Calculated properties

Crystal & Theory & Remark & Result \\
\hline
In17Sn10.8Zr8.3O63.8 glass & r²SCAN+rVV10 & a learned potential made the glass & harmonic c_V at 100 K 0.164 kJ/(kg K); harmonic c_V at 150 K 0.245 kJ/(kg K); harmonic c_V at 200 K 0.306 kJ/(kg K); harmonic c_V at 250 K 0.352 kJ/(kg K); harmonic c_V at 300 K 0.384 kJ/(kg K); harmonic c_V at 400 K 0.425 kJ/(kg K) \\
glassy FeYB (atomic ratio Fe:Y:B = 67:20:13) & r2SCAN meta-GGA & a learned potential made the glass & harmonic c_V at 500 K 0.425 kJ/(kg K); harmonic c_V at 600 K 0.430 kJ/(kg K) \\
amorphous Al61Hf39 oxide & r²SCAN+rVV10 & a learned potential made the glass & harmonic c_V at 500 K 0.510 kJ/(kg K); harmonic c_V at 600 K 0.532 kJ/(kg K) \\
amorphous Al55Hf24Si21 oxynitride with 28% N & r²SCAN+rVV10 & a learned potential made the glass & harmonic c_V at 500 K 0.601 kJ/(kg K); harmonic c_V at 600 K 0.633 kJ/(kg K) \\
Si17.7Al12.8Ti5O64.5 glass & r²SCAN+rVV10 & a learned potential made the glass & harmonic c_V at 100 K 0.256 kJ/(kg K); harmonic c_V at 150 K 0.412 kJ/(kg K); harmonic c_V at 200 K 0.543 kJ/(kg K); harmonic c_V at 250 K 0.652 kJ/(kg K); harmonic c_V at 300 K 0.740 kJ/(kg K); harmonic c_V at 400 K 0.870 kJ/(kg K) \\
amorphous Hf72Sr28 oxide & r²SCAN+rVV10 & a learned potential made the glass & harmonic c_V at 100 K 0.136 kJ/(kg K); harmonic c_V at 150 K 0.194 kJ/(kg K); harmonic c_V at 200 K 0.239 kJ/(kg K); harmonic c_V at 250 K 0.271 kJ/(kg K); harmonic c_V at 300 K 0.294 kJ/(kg K); harmonic c_V at 400 K 0.324 kJ/(kg K) \\
amorphous As13Ge10Te77 & r²SCAN+rVV10 & a learned potential made the glass & harmonic c_V at 100 K 0.176 kJ/(kg K); harmonic c_V at 150 K 0.195 kJ/(kg K); harmonic c_V at 200 K 0.204 kJ/(kg K); harmonic c_V at 250 K 0.208 kJ/(kg K); harmonic c_V at 300 K 0.211 kJ/(kg K); harmonic c_V at 400 K 0.213 kJ/(kg K) \\
SiCN:H glass (51 at.% Si, 28 at.% C, 15 at.% N and 6 at.% H, 2.191 g/cm3) & r²SCAN+rVV10 & a learned potential made the glass & harmonic c_V at 100 K 0.203 kJ/(kg K); harmonic c_V at 150 K 0.376 kJ/(kg K); harmonic c_V at 200 K 0.532 kJ/(kg K); harmonic c_V at 250 K 0.662 kJ/(kg K); harmonic c_V at 300 K 0.768 kJ/(kg K); harmonic c_V at 400 K 0.917 kJ/(kg K) \\
glassy FeYB (atomic ratio Fe:Y:B = 76:8:16) & r2SCAN meta-GGA & a learned potential made the glass & harmonic c_V at 500 K 0.462 kJ/(kg K); harmonic c_V at 600 K 0.469 kJ/(kg K) \\
glassy MoNiW (atomic ratio Mo:Ni:W = 46:27:27) & r2SCAN meta-GGA & a learned potential made the glass & harmonic c_V at 500 K 0.223 kJ/(kg K); harmonic c_V at 600 K 0.224 kJ/(kg K) \\
amorphous As10Se60Te30 & r²SCAN+rVV10 & a learned potential made the glass & harmonic c_V at 500 K 0.264 kJ/(kg K); harmonic c_V at 600 K 0.265 kJ/(kg K) \\
Ta19.4Nb5.3Zr3.2La1.5O70.5 glass & r²SCAN+rVV10 & a learned potential made the glass & harmonic c_V at 500 K 0.389 kJ/(kg K); harmonic c_V at 600 K 0.403 kJ/(kg K) \\
Ti30.8Bi3O66.2 glass & r²SCAN+rVV10 & a learned potential made the glass & harmonic c_V at 500 K 0.698 kJ/(kg K); harmonic c_V at 600 K 0.723 kJ/(kg K) \\
Ti28.6Pb7.1O64.3 glass & r²SCAN+rVV10 & a learned potential made the glass & harmonic c_V at 100 K 0.197 kJ/(kg K); harmonic c_V at 150 K 0.299 kJ/(kg K); harmonic c_V at 200 K 0.379 kJ/(kg K); harmonic c_V at 250 K 0.439 kJ/(kg K); harmonic c_V at 300 K 0.483 kJ/(kg K); harmonic c_V at 400 K 0.540 kJ/(kg K) \\
glassy CoFeB (atomic ratio Co:Fe:B = 73:15:12) & r2SCAN meta-GGA & a learned potential made the glass & harmonic c_V at 500 K 0.452 kJ/(kg K); harmonic c_V at 600 K 0.459 kJ/(kg K) \\
Zr21Si9.7Hf2.7O66.7 glass & r²SCAN+rVV10 & a learned potential made the glass & harmonic c_V at 500 K 0.576 kJ/(kg K); harmonic c_V at 600 K 0.601 kJ/(kg K) \\
amorphous Nb78La22 oxide & r²SCAN+rVV10 & a learned potential made the glass & harmonic c_V at 100 K 0.191 kJ/(kg K); harmonic c_V at 150 K 0.283 kJ/(kg K); harmonic c_V at 200 K 0.352 kJ/(kg K); harmonic c_V at 250 K 0.404 kJ/(kg K); harmonic c_V at 300 K 0.442 kJ/(kg K); harmonic c_V at 400 K 0.491 kJ/(kg K) \\
GeSbSe glass (atomic ratio Ge:Sb:Se = 6:34:60) & r²SCAN+rVV10 & a learned potential made the glass & harmonic c_V at 500 K 0.264 kJ/(kg K); harmonic c_V at 600 K 0.265 kJ/(kg K) \\
Hf28.7Ti4.7O66.7 glass & r²SCAN+rVV10 & a learned potential made the glass & harmonic c_V at 500 K 0.347 kJ/(kg K); harmonic c_V at 600 K 0.359 kJ/(kg K) \\
Hf–La–Si–O–N glass (21.6 at.% Hf, 10.4 at.% La, 6.6 at.% Si, 40.6 at.% O and 20.9 at.% N) & r²SCAN+rVV10 & a learned potential made the glass & harmonic c_V at 100 K 0.130 kJ/(kg K); harmonic c_V at 150 K 0.187 kJ/(kg K); harmonic c_V at 200 K 0.232 kJ/(kg K); harmonic c_V at 250 K 0.265 kJ/(kg K); harmonic c_V at 300 K 0.290 kJ/(kg K); harmonic c_V at 400 K 0.324 kJ/(kg K) \\
amorphous bismuth tantalum oxide (Bi0.61Ta0.39O1.89) & r²SCAN+rVV10 & a learned potential made the glass & harmonic c_V at 100 K 0.129 kJ/(kg K); harmonic c_V at 150 K 0.175 kJ/(kg K); harmonic c_V at 200 K 0.209 kJ/(kg K); harmonic c_V at 250 K 0.234 kJ/(kg K); harmonic c_V at 300 K 0.252 kJ/(kg K); harmonic c_V at 400 K 0.274 kJ/(kg K) \\
amorphous Al54Hf46 oxynitride with 5% N & r²SCAN+rVV10 & a learned potential made the glass & harmonic c_V at 500 K 0.467 kJ/(kg K); harmonic c_V at 600 K 0.487 kJ/(kg K) \\
glassy FeGaP (atomic ratio Fe:Ga:P = 74:5:21) & r2SCAN meta-GGA & a learned potential made the glass & harmonic c_V at 100 K 0.251 kJ/(kg K); harmonic c_V at 150 K 0.343 kJ/(kg K); harmonic c_V at 200 K 0.393 kJ/(kg K); harmonic c_V at 250 K 0.422 kJ/(kg K); harmonic c_V at 300 K 0.440 kJ/(kg K); harmonic c_V at 400 K 0.459 kJ/(kg K) \\
In16.4Zn15.5Ga11.2O56.9 glass & r²SCAN+rVV10 & a learned potential made the glass & harmonic c_V at 500 K 0.493 kJ/(kg K); harmonic c_V at 600 K 0.508 kJ/(kg K) \\